Computed values

According to r²SCAN+rVV10, a neutral Mn-on-Ni antisite in Mn5FeNi4 (P4/m) (30-atom cell) has a net spin magnetisation per cell of 75.95 Bohr magnetons and a highest spin magnetic moment among all atomic sites of 3.753 Bohr magnetons.